La+W co-substituted Hf0.5Zr0.5O2 with the tetragonal P42/nmc structure (cation-site fractions: 12.5% La, 6.25% W), fully relaxed Hf13Zr13La4W2O64 supercell, one special quasi-random structure / DFT (PBEsol) (remark: the same calculation in r2SCAN+rVV10 missed its lab check; the tetragonal cell is distorted, and is tetragonal only on average) / total energy difference with respect to the polar Pca2_1 polymorph -34.4 meV per formula unit
α-quartz SiO2(0001) with 9.7 geminal silanols per nm², etch step (*O)2SiF2 + HCl(g) + NH3(g) → (*O)SiClF2 + *OH + NH3(g) (HCl breaking the Si-O back bond, with NH3 as the proton's relay), 1.44 nm² cell / HSE06-D3(BJ)//r²SCAN+rVV10 (remark: not checked against measurements) / E_rxn (non-interacting products minus non-interacting reactants) 0.67 eV / reaction energy ΔE at the most favourable site found (isolated reactants to isolated products) 0.22 eV / ΔE_rxn from isolated reactants to adsorbed products (before desorption) 0.14 eV
amorphous Ga2O3, O atom (bonded to 3 Ga; 2.86 Å from the defect) at an O vacancy (charge +2; the missing O was bonded to 3 Ga; nearest metals Ga at 2.4 Å, Ga at 2.5 Å, Ga at 2.7 Å, Ga at 3.1 Å and Ga at 3.7 Å) / r2SCAN meta-GGA (remark: not checked against measurements; a learned potential made the glass; includes a lasting rearrangement of the glass; without the cell's charged background, about 0.2 eV higher per unit of positive charge; with the core hole its sign may differ) / initial-state ΔBE(O 1s) vs. the O mean in the defect-free film 0.98 eV / initial-state O 1s core-level shift (CLS) from the same atom's binding energy in the pristine structure 0.62 eV
Pt substituting for Ir in amorphous Ir45Ta55, mean of the per-site values / RPBE on r²SCAN geometries (remark: the same calculation in r2SCAN missed its lab check; a learned potential made the glass; only 2 sites gave a value; sites were chosen for an easy hop of the host's atom) / vacancy-hop activation energy relative to Ir self-diffusion (migration barrier difference minus binding energy) -0.17 eV
In-Ga-Zn oxide (amorphous, 1:3:6 metal atomic ratio), In atom (neighbours O at 2.03, 2.06, 2.10 and 2.13 Å; nearest metal Zn at 2.96 Å; 4.64 Å from the defect) at an O vacancy holding one H (charge 0; as H on metal; the missing O was bonded to 1 Ga and 3 Zn; nearest metals Zn at 1.6 Å, Ga at 1.8 Å, Zn at 2.2 Å, Zn at 2.7 Å and Zn at 3.5 Å) / LAK on r²SCAN geometries (remark: not checked against measurements; a learned potential made the glass; the isotropic part lacks core polarization; this form is never the stable one in HSE06) / a_iso(¹¹⁵In) 178 MHz / ¹¹⁵In hyperfine coupling tensor principal component (smallest in magnitude) 174 MHz / ¹¹⁵In hyperfine coupling tensor principal component (intermediate in magnitude) 175 MHz / largest-magnitude eigenvalue of the In-115 hyperfine matrix 185 MHz
Ta(NH)Cl4* → TaCl4* + NH* on the N-terminated ε-TaN(10-11) surface / harmonic transition-state theory on r²SCAN+rVV10//rev-vdW-DF2 (remark: the same calculation in rev-vdW-DF2 missed its lab check on barriers; a bond is so stretched that an adsorbate may be little more than its pieces; the saddle has no imaginary mode on a rigid slab; the barrier may be too low, as DFT didn't follow the whole path) / log10 of the forward rate constant in s⁻¹ at 200 °C 2.3 / log10 of the forward rate constant in s⁻¹ at 300 °C 4.1 / log10 of the forward rate constant in s⁻¹ at 400 °C 5.3
4H-SiC (P63mc), Mg on Si's site next to P on C's site, on the quasi-cubic site of C and the quasi-cubic site of Si, net spin 1 μB at charge 0 and 0 μB at charge -1 / r2SCAN meta-GGA (remark: this method missed its lab check) / ε(0/-) − E_v 0.58 eV / E_c − ε(0/-) 2.03 eV
Ir (Fm-3m), decohesion at a (111) layer of niobium atoms substituting for iridium, 3.91 Nb atoms/nm² (1 per 4 primitive surface cells), charge-neutral supercell, cleaved between atomic layers 2.22 Å apart, Nb on the relaxed cleavage surface / r2SCAN meta-GGA / Bader charge on Nb 1.51 e / minimum Nb-Ir distance 2.719 angstrom / Nb height above the topmost host atom 0.09 angstrom
Ru(EtCp)2 adsorbed on Al-terminated RuAl(100) precovered with 22.3 Ru per nm², surface cell area 1.61 nm² / rev-vdW-DF2 (remark: this method missed its lab check on clean surfaces; an adsorbate's ring lies on the surface, and has nearly left its metal; it may split as it lands; the search may have missed a lower arrangement of the layer; it binds differently on the clean surface) / change in E_ads with respect to the pristine surface (positive = less strongly bound) -4.60 eV
GaAs (F-43m), ordered alloy with Si on 1 of 8 Ga sites, neutral Ga7SiAs8 cell of symmetry F-43m, in shear on (111) along [11-2], other stresses relaxed / RPBE / true shear stress τ at γ = 42% 4.51 GPa
bare Cu(111), Cl atom (bonded to In, and to Cu of the surface; one of 3 alike) of intact adsorbed InCl3, coverage 1.14 per nm² / RPBE ΔSCF on r²SCAN+rVV10 geometries (remark: its lab check passed, but had no case like this; at best metastable, as a reacted form is lower) / Cl 2p3/2 core-level binding energy relative to E_F (calibrated against one experimental peak) 197.87 eV
monoclinic (P21/c) HfO2 with Si on 3.12% of the cation sites and Ce on 3.12% of the cation sites, stress-free, one quasi-random Hf30SiCeO64 cell / HSE06 hybrid DFT (remark: not checked against measurements) / direction-averaged optical permittivity 4.27
adsorbed Ta(CH3)3Cl2 on Si-terminated TaSi2(10-12) carrying 13.8 pre-adsorbed H per nm², surface cell area 1.53 nm² / rev-vdW-DF2 (remark: this method missed its lab check on clean surfaces) / adsorption energy, with more negative values meaning stronger binding -0.59 eV
hexagonal BN, B antisite on the N site, total magnetization (μB): 1 for q = +1, 0 for q = 0 / r2SCAN meta-GGA / mass-weighted lattice relaxation ΔQ between the +1 and 0 charge states 9.22 amu^½ Å / maximum displacement of any atom between the q = +1 and q = 0 geometries 0.76 angstrom
gas-phase dissociative ionization e⁻ + NbPhCl4 → NbPhCl3 + Cl⁺ + 2 e⁻ / ωB97M-V//ωB97X-D3(BJ) (remark: not checked against measurements) / thermochemical onset at 0 K 15.98 eV
ZB AlN:Ti,C (2.08% of cations replaced by Ti, 2.08% of anions by C), fully relaxed Al47TiCN47 supercell, one special quasi-random structure / DFT (PBEsol) (remark: not checked against measurements) / a 4.385 angstrom